[LDA] SrPtAs (P63/mmc), (11-20) surface, 4.2 Å film: γ_surf = 1.0 J m-2
[r2SCAN] ordered TaW₀.₅Mo₀.₅P₂ (Cm), As_P center (next to 2 Mo and 4 Ta), x_As = 25%: DOS within ~0.4 eV of E_F = 0.409 states/eV per atom
[r2SCAN+D3(BJ)-ATM] Sb₂Se₃ (Pnma), isolated sheet, 2-layer-thick film: electron affinity = 4.2 eV [experiment: Sb2Se3 (Pnma): electron affinity 4.15 eV]
[PBE0] Sc7InN8 (C2/m): calculated widest band gap in the vicinity of the Fermi level = 2.056 eV, calculated occupied-unoccupied gap = 2.056 eV
[PBE] w-InN (11-20), film thickness 7.2 Å: γ_surf = 1.3 J m-2
[PBEsol] GaAlAs2 (P3m1), neutral H interstitial, 36-atom cell: largest displacement magnitude among host-lattice atoms = 0.509 Å
[r2SCAN] AgInTe₂ (Fdd2): lattice parameter a = 9.219 Å, b lattice parameter = 9.221 Å, c-axis lattice parameter = 12.82 Å, mass per unit volume = 5.824 g/cm³, mean nearest-neighbour (NN) spacing = 2.801 Å, average distance d_avg from In to the 4 nearest atoms = 2.820 Å [experiment: AgInTe2 (chalcopyrite, I-42d): density 6.12 g/cm³ (X-ray)]
[PBE] ordered Hf₀.₅Ti₀.₅SiC₂ (P3m1) (remark: doubtful): static dielectric constant κ = 18